Calculations on a CuSe₂ (001)/AlGaN₂ (010) [wurtzite (10-10)] stack with r²SCAN+rVV10 (remark: this method failed a lab check: work of separation) yield a work of separation of 1.08 J/m². Calculations on Pnnm Pd2B(101) on Fm-3m MgO(100), fit 2 with r²SCAN+rVV10 (remark: this method failed a lab check: work of separation) yield a work of separation of 0.896 J/m².